The band of the Si-O stretch of O bonded to Hf and Si (the lower in wavenumber of 2 such; 3 modes per cell) at the reacting site after the step O-H* + (O)2Hf(NEtMe)2* → (O)3Hf(NEtMe)* + HNEtMe (earlier: Hf(NEtMe)4 binds at O-H and loses NEtMe as HNEtMe, then the grafted group loses NEtMe as HNEtMe to another O-H) on amorphous SiO2 with 4.1 OH per nm² (1.5 nm² cell) was studied in r2SCAN+rVV10 (remark: one small patch, and a learned potential made the glass; the product may have lower forms), where its average bond length for the stretching mode equals 1.608 Å, its interatomic force constant along the bond axis, from the Cartesian Hessian equals 27.2 eV/Å² and its proportion of the band due to the named motion equals 62 %.